Simulation summary

* Cu1 Li1 S2 [Pnnm], under biaxial strain of -3% in the (010) plane: vdW-DF2 E_strained − E_unstrained 8.062 meV atom⁻¹, average of the two in-plane principal stresses (tension taken as positive) -2.409 GPa
* NaCl-type SnP, +1.5% axial strain in the [001] direction: PET-MAD-S 1.6 (machine-learned potential) E_strained − E_unstrained 1.791 meV atom⁻¹, σ (uniaxial, tension positive) 1.847 GPa
* Cd1 Hg4 S5 [R3m], under biaxial strain of -2.4% in the (0001) plane: Stillinger-Weber (force field) E_strained − E_unstrained 11.01 meV atom⁻¹, average of the two in-plane principal stresses (tension taken as positive) -2.997 GPa
* C6 Ge1 Si7 [Imm2], under uniaxial strain of +1.6% in the [001] direction, other dimensions fixed: PET-OMat-S (machine-learned potential) E_strained − E_unstrained 2.829 meV atom⁻¹, σ (uniaxial, tension positive) 4.930 GPa
* Ba2In2O5 [Ima2], -2.25% uniaxial strain along [100]: PET-MAD-S 1.6 (machine-learned potential) E_strained − E_unstrained 2.509 meV atom⁻¹, σ (uniaxial, tension positive) -2.046 GPa
* Al3 Ga1 O6 [Cm], under biaxial strain of +2% in the (100) plane: PET-MAD-S 1.6 (machine-learned potential) E_strained − E_unstrained 6.810 meV atom⁻¹, average of the two in-plane principal stresses (tension taken as positive) 5.659 GPa
* cuprite Cu₂O, (001)-plane biaxial strain: +4.5%, cell clamped out of plane: rigid-ion Morse (force field) E_strained − E_unstrained 30.71 meV atom⁻¹, average of the two in-plane principal stresses (tension taken as positive) 7.427 GPa
* Hf1 O1 S1 [P2₁3], under biaxial strain of +0.75% in the (001) plane: PET-MAD-S 1.6+D3(BJ) (machine-learned potential) E_strained − E_unstrained 1.323 meV atom⁻¹, average of the two in-plane principal stresses (tension taken as positive) 1.877 GPa
* O6 Sn1 Sr2 Ti1 [I4/m], (100)-plane biaxial strain: -4.5%, cell clamped out of plane: rigid-ion Morse (force field) (remark: doubtful) E_strained − E_unstrained 71.59 meV atom⁻¹, average of the two in-plane principal stresses (tension taken as positive) -22.44 GPa
* Mg1 O2 Zn1 [P3m1], under uniaxial strain of -3% in the [0001] direction, other dimensions fixed: GGA-PBE E_strained − E_unstrained 6.148 meV atom⁻¹, σ (uniaxial, tension positive) -4.970 GPa
* Ge1 O4 Sn1 [P-42₁m], +1.12% shear deformation between [100] and [001]: PET-OMat-S (machine-learned potential) E_strained − E_unstrained 0.430 meV atom⁻¹, τ 1.101 GPa
* Ga1 In5 N6 [P3m1], (0001)-plane biaxial strain: +3%, cell clamped out of plane: GGA-PBEsol E_strained − E_unstrained 24.59 meV atom⁻¹, average of the two in-plane principal stresses (tension taken as positive) 8.513 GPa
* Cl8 Sc1 Ta1 [P2], under biaxial strain of +1% in the (001) plane: optB88-vdW E_strained − E_unstrained 0.712 meV atom⁻¹, average of the two in-plane principal stresses (tension taken as positive) 0.411 GPa
* Hf1 N6 Ti2 V3 [C2/m], -2% axial strain in the [001] direction: PET-OMAD-S (machine-learned potential) E_strained − E_unstrained 6.355 meV atom⁻¹, σ (uniaxial, tension positive) -11.41 GPa
* Al1 Ga3 O6 [R3], under biaxial strain of -0.8% in the (0001) plane: PET-OMAD-S (machine-learned potential) E_strained − E_unstrained 1.809 meV atom⁻¹, average of the two in-plane principal stresses (tension taken as positive) -3.853 GPa
* wurtzite CuI, +1.6% axial strain in the [0001] direction: LDA E_strained − E_unstrained 1.335 meV atom⁻¹, σ (uniaxial, tension positive) 1.027 GPa
* Ga3 O6 Y1 [R3], (0001)-plane biaxial strain: -3%, cell clamped out of plane: r2SCAN+D3(BJ)-ATM E_strained − E_unstrained 33.11 meV atom⁻¹, average of the two in-plane principal stresses (tension taken as positive) -17.91 GPa
* C1 N4 Nb4 Ta1 [P3m1], +6.75% shear deformation between [11-20] and [0001]: PET-OMAD-S (machine-learned potential) E_strained − E_unstrained 26.56 meV atom⁻¹, τ 12.30 GPa
* brannerite-type ZnV₂O₆, (001)-plane biaxial strain: -2.4%, cell clamped out of plane: GGA-PBEsol E_strained − E_unstrained 13.07 meV atom⁻¹, average of the two in-plane principal stresses (tension taken as positive) -7.975 GPa
* Ga5AlAs6 [C222], -2% biaxial strain in the (001) plane: GFN1-xTB (tight binding) E_strained − E_unstrained 5.027 meV atom⁻¹, average of the two in-plane principal stresses (tension taken as positive) -1.793 GPa
* goethite (HFeO₂) [Pnma], under biaxial strain of +1.5% in the (001) plane: CHGNet 0.3.0 (machine-learned potential) (remark: not the ground state) E_strained − E_unstrained 2.325 meV atom⁻¹, average of the two in-plane principal stresses (tension taken as positive) 2.663 GPa
* PbCl2-type BaI₂, under biaxial strain of +1.5% in the (001) plane: MACE-MPA-0 (machine-learned potential) E_strained − E_unstrained 1.704 meV atom⁻¹, average of the two in-plane principal stresses (tension taken as positive) 0.394 GPa
* Co1 Ni3 Si8 [Cmmm], +3% axial strain in the [010] direction: GFN1-xTB (tight binding) E_strained − E_unstrained 0.513 meV atom⁻¹, σ (uniaxial, tension positive) 0.168 GPa
* Pd [Fm-3m], under biaxial strain of -2% in the (110) plane: MEAM (force field) E_strained − E_unstrained 9.412 meV atom⁻¹, average of the two in-plane principal stresses (tension taken as positive) -5.073 GPa
* Ba3 Hf1 O9 Ti2 [Cmmm], -2% axial strain in the [100] direction: MACE-MPA-0 (machine-learned potential) E_strained − E_unstrained 4.587 meV atom⁻¹, σ (uniaxial, tension positive) -5.435 GPa
* Hf1 N2 Zr1 [P-6m2], +1% axial strain in the [1-100] direction: PET-OMAD-S (machine-learned potential) E_strained − E_unstrained 1.352 meV atom⁻¹, σ (uniaxial, tension positive) 3.692 GPa
* α-Pt₂Si, +1% axial strain in the [001] direction: CHGNet 0.3.0 (machine-learned potential) (remark: doubtful) E_strained − E_unstrained 0.291 meV atom⁻¹, σ (uniaxial, tension positive) 0.468 GPa
* O6 Si2 Sn1 [C222], -2.4% axial strain in the [010] direction: GGA-PBEsol E_strained − E_unstrained 1.493 meV atom⁻¹, σ (uniaxial, tension positive) -1.057 GPa
* Ga1 In3 N4 [Pm], under biaxial strain of -1% in the (001) plane: PET-MAD-S 1.6 (machine-learned potential) E_strained − E_unstrained 2.285 meV atom⁻¹, average of the two in-plane principal stresses (tension taken as positive) -2.549 GPa
* Ge1 Si1 [Ama2], -2% axial strain in the [010] direction: GGA-PBE E_strained − E_unstrained 2.765 meV atom⁻¹, σ (uniaxial, tension positive) -1.974 GPa
* Ni2Ge [Pnma], +1% biaxial strain in the (100) plane: PET-MAD-S 1.6 (machine-learned potential) E_strained − E_unstrained 1.696 meV atom⁻¹, average of the two in-plane principal stresses (tension taken as positive) 2.423 GPa
* Ba2ZrTiO6 [P4/mmm], +3% biaxial strain in the (110) plane: SevenNet-0+D3(BJ) (machine-learned potential) E_strained − E_unstrained 23.85 meV atom⁻¹, average of the two in-plane principal stresses (tension taken as positive) 8.603 GPa